MACE-MPA-0 (machine-learned potential) run on MgAg2PbSe4 in I-42m finished: polycrystalline shear modulus in the Voigt-Reuss-Hill approximation = 8.07 GPa, E_Hill = 22.74 GPa, C11 = 47.21 GPa, C12 = 38.85 GPa, C13 = 38.50 GPa, C33 = 49.82 GPa
PET-OMAD-S (machine-learned potential) run on Sr4P3N in Cm finished: polycrystalline shear modulus in the Voigt-Reuss-Hill approximation = 13.22 GPa, E_Hill = 34.40 GPa, highest Γ-point phonon frequency of the simulation cell = 988.6 1/cm, Poisson's ratio νH in the Hill approximation = 0.301, longitudinal sound velocity vl (polycrystalline) = 3.824 km s⁻¹, transverse wave speed cT in a polycrystalline solid = 2.041 km s⁻¹
PET-MAD-S 1.6 (machine-learned potential) run on Cd2Sn2AsBiSb2 in C2 finished: polycrystalline shear modulus in the Voigt-Reuss-Hill approximation = 18.41 GPa, E_Hill = 48.24 GPa, Poisson's ratio νH in the Hill approximation = 0.310, longitudinal sound velocity vl (polycrystalline) = 3.319 km s⁻¹, transverse wave speed cT in a polycrystalline solid = 1.742 km s⁻¹, elastic-constant Debye temperature TD = 179.3 K
SevenNet-l3i5 (machine-learned potential) run on ZrTiSi2 in Pmn21 finished: polycrystalline shear modulus in the Voigt-Reuss-Hill approximation = 76.38 GPa, E_Hill = 194.5 GPa, Poisson's ratio νH in the Hill approximation = 0.273, longitudinal sound velocity vl (polycrystalline) = 7.053 km s⁻¹, transverse wave speed cT in a polycrystalline solid = 3.939 km s⁻¹, elastic-constant Debye temperature TD = 513.2 K